First-principles data

BaBi₄O₆Cl₂ in #139, neutral vacancy on the Bi sublattice (V(Bi)) (site 1 of 2), simulation box of 26 atoms; DFT-r2SCAN; electronic density of states near the Fermi level (within about 0.4 eV): 0.686 states/eV per atom
Pt2Al in I4/mmm, neutral O interstitial, 27-atom cell, Al-rich; DFT-HSE06 (remark: doubtful: it includes the strain energy of another functional's geometry); defect formation energy: 0.6 eV
D019 Fe₃Ga(101̄0) surface, 13.2 Å thick; DFT-HSE06; magnetic moment per atom: 2.0 Bohr magnetons per atom
Mg2ZrTi in P4mm, (110) surface, 10.5 Å film; PET-OMAD-S (machine-learned potential); surface energy σ: 1.2 J/m^2
Mg₂B in #12, substitutional S impurity at the B site (S(B)), substitution level 1/18; DFT-PBEsol; electronic density of states near the Fermi level (within about 0.4 eV): 0.300 states/eV per atom
Cu₂FeAlO₄(112̄0) surface in #164, 7.0 Å thick; DFT-PBEsol; electronic density of states near the Fermi level (within about 0.2 eV): 0.295 states/eV per atom; spin polarization near the Fermi level: -78.45 %; largest on-site spin moment: 3.358 Bohr magnetons
Pb₅SSe₂Te₂(010) surface in #12, 8.8 Å thick; PET-MAD-S 1.6 (machine-learned potential); surface energy σ: 0.3 J/m^2
RbGeF₂Cl(010) surface in #11, 15.0 Å thick; SG4; electron affinity (EA): 2.2 eV
TaSiC₂ in #160, neutral vacancy on the C sublattice (V(C)) (site 6 of 8), simulation box of 48 atoms; DFT-HSE06; electronic density of states near the Fermi level (within about 0.4 eV): 0.203 states/eV per atom
TiMo₂Ge₆ in #21, substitutional Al impurity at the Ge site (Al(Ge)) (next to 5 Ge, 2 Mo and 3 Ti), substitution level 1/24; DFT (LDA); electronic density of states near the Fermi level (within about 0.4 eV): 0.406 states/eV per atom
Ni₂AuSn₂Sb₂(101̄1) surface in #166, 11.0 Å thick; SG4 (remark: doubtful: it includes the strain energy of another functional's geometry); surface energy σ: 0.8 J/m^2
Nb2Ru in I4/mmm, neutral Ru vacancy, 27-atom cell; SOGGA; electronic density of states near the Fermi level (within about 0.4 eV): 0.910 states/eV per atom
CaS₂O₆ in #146; DFT (LDA) (remark: doubtful); harmonic mean of the directional hole effective masses: 1.652 m₀
TaW₂S₄Te₂ in #8; r2SCAN+D3(BJ); mean atomic volume: 21 Å^3/atom
V₆WGe in #200, substitutional Zr impurity at the W site (Zr(W)), substitution level 1/4; DFT-PBEsol; electronic density of states near the Fermi level (within about 0.4 eV): 0.972 states/eV per atom
BaSrPdAg in F-43m; DFT-PBEsol; mean atomic volume: 28 Å^3/atom